DFT-HSE06 run on CsRbBi2S4 (C2) finished: volume = 37 Å³/atom
r2SCAN+rVV10 run on Ir3NiSi2 (P-4m2) finished: volume = 14 Å³/atom
DFT-PBEsol run on YCuZn5 (P4/mmm) finished: bulk modulus B = 81 GPa
DFT-PBEsol run on CsKPdH2 (R3m) finished: lowest zone-center optical phonon frequency (negative if imaginary) = 57.61 1/cm
TM run on CuIn3P2S2 (P-4m2) finished: formation energy per atom = -0.3 eV/atom
DFT-r2SCAN run on Sc2AlN3 (I4/mmm) finished: volume = 11 Å³/atom
DFT-PBEsol run on sinoite (disilicon dinitride oxide), +4.5% isotropic strain within the (001) plane finished: lowest zone-center optical phonon frequency (negative if imaginary) = 200.3 1/cm, average κ_L at 300 K = 109.5 W/m-K, average κ_L at 300 K (isotopically pure) = 111.6 W/m-K
DFT-r2SCAN run on TaMnFeSn (F-43m) (remark: doubtful) finished: electron band mass = 1.62 m_e
DFT-PBEsol run on ScAl5N6 (P3m1), -3% isotropic strain within the (0001) plane (remark: without LO-TO splitting) finished: highest phonon wavenumber at q = 0 (without LO–TO splitting) = 863 1/cm
DFT-r2SCAN run on Ta3In (Pm-3n) finished: D(E) averaged from about 0.2 eV below to about 0.2 eV above E_F = 1.383 states/eV per atom, relative total energy (P4/mmm phase taken as zero) = 76.97 meV atom⁻¹
DFT-r2SCAN run on Cu2AlBSe4 (I-4) finished: calculated band gap = 1.8 eV
PBEsol+D3(BJ) run on Cu2InGaS4 (I-42m) finished: electron band mass = 0.07 m_e
DFT-r2SCAN run on CuAl7 (Cmmm) finished: a = 5.543 Å, unit-cell edge length b = 7.984 Å, c lattice constant = 5.540 Å, ρ_calc = 3.419 g/cm^3, average nearest-neighbour interatomic distance = 2.746 Å
DFT-r2SCAN run on InGaPSb (R3m), +1.2% uniaxial strain along [0001] finished: lowest zone-center optical phonon frequency (negative if imaginary) = 35.39 1/cm
DFT-HSE06 run on Cs2VMnF6 (Fm-3m), in the Rb2VMnF6 lattice finished: average nearest-neighbour interatomic distance = 2.279 Å, ⟨d_NN⟩ (Cs site, 12-fold coordination) = 2.990 Å
PET-OMAD-S (machine-learned potential) run on LiNa2BN2 (I4/mmm) finished: formation energy per atom = -0.4 eV/atom
DFT-PBEsol run on P2O3 (phosphorus(III) oxide) (Fdd2) finished: static relative permittivity = 5 [experimental value: P2O3 (P21/m): static permittivity 3.2 (295 K, solid at melting point, slightly impure sample)]
DFT-r2SCAN run on Sc4PtAg3 (P4/mmm) finished: ρ_calc = 7.496 g/cm^3, average nearest-neighbour interatomic distance = 2.908 Å, a = 3.378 Å, c lattice constant = 13.56 Å, ⟨d_NN⟩ (Pt site, 8-fold coordination) = 2.851 Å
PET-OMat-S (machine-learned potential) run on Ag4CuNCl2 (Immm) finished: formation energy per atom = 0.0 eV/atom
evGW0@r2SCAN run on NaYS2 (sodium yttrium sulfide) (R-3m) finished: calculated direct band gap = 5.008 eV
GFN1-xTB (tight binding) run on ordered GaP0.4As0.4Sb0.2 (I-4m2) finished: Hill shear modulus = 29.72 GPa, Hill-averaged Young's modulus = 76.78 GPa, second-order elastic constant C11 = 107.9 GPa, second-order elastic constant C12 = 29.71 GPa, second-order elastic constant C13 = 46.84 GPa, second-order elastic constant C33 = 90.23 GPa
DFT-HSE06 run on Ti3Ga5 (Pmmm) finished: D(E) averaged from about 0.2 eV below to about 0.2 eV above E_F = 0.387 states/eV per atom, Hill shear modulus = 80.12 GPa, Hill-averaged Young's modulus = 196.4 GPa, ν (Hill average) = 0.225, polycrystalline longitudinal elastic wave velocity v_l = 5.857 km s⁻¹, shear sound speed (polycrystalline) = 3.487 km s⁻¹
optB86b-vdW run on Hf3TiN3 (R3m) (remark: doubtful: it includes the strain energy of another functional's geometry) finished: formation energy per atom = -1.7 eV/atom
PET-OMAD-S (machine-learned potential) run on ZnSnSSe (P2/m) finished: bulk modulus B = 66 GPa
LC-ωPBE run on zincblende cadmium(II) telluride, +1% isotropic strain within the (111) plane finished: calculated band gap = 5.9 eV [experimental value: unstrained CdTe (sphalerite, F-43m): band gap 1.5 eV (at Γ)]
DFT-PBEsol run on Ba2InPO6 (Fm-3m), +2.25% biaxial strain in the (001) plane (remark: without LO-TO splitting) finished: highest phonon wavenumber at q = 0 (without LO–TO splitting) = 717 1/cm
mTASK run on Ba3BeN2O (P4/mmm) finished: calculated direct band gap = 1.964 eV
DFT-PBEsol run on BaPt2Cu3 (P6/mmm) finished: formation energy per atom = -0.2 eV/atom
GLLB-SC run on CdZn2STe2 (I-4m2) finished: electron band mass = 0.11 m_e
PET-OMAD-S (machine-learned potential) run on TiNbAlC (P-6m2) finished: volume = 14 Å³/atom
DFT-r2SCAN run on PtNiSi4 (R-3m) finished: D(E) averaged from about 0.2 eV below to about 0.2 eV above E_F = 0.299 states/eV per atom, Drude plasma energy ħω_p averaged over directions = 5.349 eV, free-carrier plasma energy in the ab plane = 5.598 eV, unscreened plasma frequency along c = 4.812 eV, bulk resistivity × MFP, directional mean = 13.46 10⁻¹⁶ Ω m², in-plane ρλ product = 11.95 10⁻¹⁶ Ω m²
PET-OMat-S (machine-learned potential) run on RuCo2Ga (Fm-3m), in the FeCo2Ga lattice finished: lowest zone-center optical phonon frequency (negative if imaginary) = 196.6 1/cm